Calculated properties

HSE06 run on Mn2CoZn (space group P4mm), at 10 GPa finished: D(E) averaged from about 0.2 eV below to about 0.2 eV above E_F = 0.269 states/eV per atom, electron spin polarization in an energy window around E_F = -3.95 %, max. atomic spin moment m_s = 4.287 μB
evGW@r2SCAN run on tetragonal SrNa2SiO4 (space group I-42m, No. 121) finished: computed VBM–CBM gap = 7.3 eV
HSE06 run on monoclinic Na2HOCl (space group P21/m, No. 11) finished: computed VBM–CBM gap = 5.7 eV
LAK run on tetragonal NaRb5S2Te (space group P4/mmm, No. 123) finished: E_form = -1.1 eV per atom
SevenNet-0 (machine-learned potential) run on monoclinic NbTaSnS6 (space group Cm, No. 8) finished: E_form = -0.7 eV per atom
r2SCAN run on orthorhombic AlZr2 (space group Amm2, No. 38) finished: a = 4.783 Å, b lattice parameter = 9.575 Å, lattice constant c = 5.532 Å, mass density = 5.490 g/cm^3, mean nearest-neighbor separation = 2.989 Å, average nearest-neighbor distance around Zr (CN = 12) = 3.137 Å [measured: AlZr2 (phase not stated): density 5.654 g/cm³ (X-ray density)]
HSE06 run on hexagonal CuMgP (space group P-62m, No. 189) finished: E_form = -0.5 eV per atom
PET-MAD-S 1.6 (machine-learned potential) run on tetragonal ZnTiZr (space group I4mm, No. 107) finished: E_form = -0.2 eV per atom
HSE06 run on orthorhombic Pt2RuIrO8 (space group Immm, No. 71) finished: max. atomic spin moment m_s = 1.190 μB
PBEsol run on monoclinic Zn3SnSe2STe (space group Cm, No. 8) finished: m_e* = 0.24 m_e
HSE06 run on MgInGa4O8 (space group F-43m) finished: E_form = -1.9 eV per atom
PBEsol run on trigonal Ga2NP (space group P3m1, No. 156), (10-10) plane strained biaxially by -1.2% finished: volume per atom = 15 A^3/atom